DFT results

Within PBEsol, Bi2HgSi in P3m1 is found to have a mean atomic volume of 33.9 Å³/atom.
InN3Sc2 in P-3m1 (+3% equibiaxial strain in (0001), other strain components zero) was studied in r2SCAN+D3(BJ), where its E_strain equals 32.75 meV/atom and its ⟨σ∥⟩ (tension positive) equals 14.05 GPa.
Within SCAN, HfMg4O8Si in C2/m (+2% uniaxial strain parallel to [010]) is found to have a mean atomic volume of 10.6 Å³/atom.
Within PBE, PbZn4Se5 in I4/mmm (at 1.5 GPa) is found to have a volumetric change of -2.441 %.
AgCuIn2 in Pmmm was studied in PBEsol, where its lowest q = 0 optical phonon frequency ν_opt (minus sign if imaginary) equals 63.38 cm⁻¹.
Within PBEsol, AsBGaSb in Immm is found to have a ρ_calc of 6.342 g/cm3, a mean nearest-neighbour (NN) spacing of 2.517 Å, a length of lattice vector a of 5.035 Å, a unit-cell parameter b of 5.331 Å, a c-axis length of 5.408 Å and a mean distance d_avg of the 8 nearest atoms from the B site of 2.888 Å.
ordered HfS0.5Se0.5Te in P3m1 (P3m1 site ordering, fraction of unlike pairs = 30%) was studied in PBE+D3(BJ), where its ρ_calc equals 7.788 g/cm3, its mean nearest-neighbour (NN) spacing equals 2.707 Å, its length of lattice vector a equals 3.754 Å and its c-axis length equals 25.27 Å.
CoRuAl2 in P4/mmm was studied in PBEsol, where its elastic modulus C13 equals 143.7 GPa, its elastic modulus C33 equals 341.3 GPa, its elastic modulus C44 equals 134.2 GPa, its Poisson's ratio (Voigt–Reuss–Hill average) equals 0.257, its polycrystalline longitudinal sound velocity equals 7.062 km/s and its polycrystalline shear wave velocity equals 4.038 km/s.
Within HSE06, SnPbSi2Ge4 in I-4 (+1% biaxial strain in the (001) plane) is found to have a calculated direct gap Eg,dir of 0.417 eV.
Within WC, FeGe2Pt in P2_1 (+1.2% equibiaxial strain in (001)) is found to have a net magnetization of 0.00 μB per atom.
Within PBEsol, BiSi3 in Im-3m (+2% equibiaxial strain in (001)) is found to have a density of electronic states g(E) within roughly 0.2 eV on either side of the Fermi level of 0.555 states/eV per atom, an E_strain of 10.18 meV/atom and a ⟨σ∥⟩ (tension positive) of 3.910 GPa.
Al2CaGe2 in P-3m1 (in the unit cell of CaAl2Si2) was studied in PBE, where its density of electronic states g(E) within roughly 0.2 eV on either side of the Fermi level equals 0.115 states/eV per atom.
Within r2SCAN+D3(BJ), P2PbSn in R3m is found to have a mean atomic volume of 30.9 Å³/atom.
GeSi2N4 in Cc (-1% biaxial strain in the (001) plane) was studied in PBEsol, where its calculated direct gap Eg,dir equals 3.482 eV.
Within r²SCAN, PtRu5 in P-3m1 is found to have a density of electronic states g(E) within roughly 0.2 eV on either side of the Fermi level of 0.984 states/eV per atom.
AsF6Na in Fm-3m was studied in PBEsol, where its lowest q = 0 optical phonon frequency ν_opt (minus sign if imaginary) equals -33.28 cm⁻¹, its average ε∞ equals 1.745, its n_avg (long-wavelength limit, mean over directions) equals 1.321 and its refractive index difference ne − no equals 0.000.
Within EAM (force field), Ag2Cu3 in R-3m (+2.25% shear, axes [1-100] and [0001]) is found to have an E_strain of 0.698 meV/atom and a shear stress σs of 0.681 GPa.
Within MACE-MPA-0 (machine-learned potential), InN6Sc5 in P2/m (+1% uniaxial strain parallel to [010]) is found to have a lowest q = 0 optical phonon frequency ν_opt (minus sign if imaginary) of 117.9 cm⁻¹.
Within SevenNet-l3i5 (machine-learned potential), Mg5ZnSe6 in R3 is found to have a lowest q = 0 optical phonon frequency ν_opt (minus sign if imaginary) of 57.00 cm⁻¹.
N4Si2Zr in R3m (+2.4% equibiaxial strain in (0001)) was studied in PBEsol, where its lowest q = 0 optical phonon frequency ν_opt (minus sign if imaginary) equals 56.27 cm⁻¹, its average ε∞ equals 7.661, its n_avg (long-wavelength limit, mean over directions) equals 2.768 and its refractive index difference ne − no equals 0.126.
Within PET-OMat-S (machine-learned potential), Ge2MoSi2Ti in F222 is found to have a mean atomic volume of 14.8 Å³/atom.
Ag2H4Pt in I4/mmm was studied in PBE, where its calculated electronic band gap equals 0.00 eV.
Within HSE06, Al2SeS in P-6m2 (P-6m2 order with 0% unlike pairs) (remark: doubtful: it includes the strain energy of another functional's geometry) is found to have a total energy with respect to the P-6m2 configuration with 33% unlike-atom pairs of -0.050 meV/atom.
Within PBE, CoGeNiSi in Pmn2_1 (-2.4% equibiaxial strain in (001)) is found to have a mean atomic volume of 12.4 Å³/atom.